Simulation summary

Dy4Zr3O12 in P-1 by HSE06 (remark: 4f levels left out) → computed smallest direct band-gap energy Eg,dir 5.96 eV
Zr4Ru5In in P4/mmm by r²SCAN → number of 4d electrons per zirconium atom in filled states 2.9, occupied Zr 4d band centre relative to EF -2.73 eV, number of 4d electrons per ruthenium atom in filled states 7.4, occupied Ru 4d band centre relative to EF -2.40 eV, number of 5s electrons per indium atom in filled states 1.0, occupied In 5s band centre relative to EF -6.47 eV
Sr2NiAuIn4 in Amm2 by r²SCAN → number of 3d electrons per nickel atom in filled states 9.0, occupied Ni 3d band centre relative to EF -1.48 eV, number of 5d electrons per gold atom in filled states 9.6, occupied Au 5d band centre relative to EF -5.13 eV, number of 5s electrons per indium atom in filled states 1.3, occupied In 5s band centre relative to EF -5.50 eV
Mn5Co24 in I-43m by r²SCAN → ΔHf -0.1 eV/atom
Sr18Ni13O42 in P1 by r2SCAN+U → magnetisation μ0M 0.050 T
SrLaZnRuO6 in Pc by r²SCAN → number of 4d electrons per ruthenium atom in filled states 5.5, VBM-referenced center of mass of the occupied Ru 4d partial DOS -4.03 eV, number of 2p electrons per oxygen atom in filled states 5.0, VBM-referenced center of mass of the occupied O 2p partial DOS -2.64 eV
Rb2PuSbTe4 in P2/m by r2SCAN+rVV10 → Bader volume averaged over Rb sites 30.1 Å³, Bader volume averaged over Pu sites 23.6 Å³, Bader volume averaged over Sb sites 25.9 Å³, Bader volume averaged over Te sites 48.3 Å³
In3Se2S2 in C2/m by r2SCAN+rVV10 → C11 68.6 GPa, C12 32.0 GPa, C13 23.7 GPa, C22 52.9 GPa, C23 39.1 GPa, C33 60.4 GPa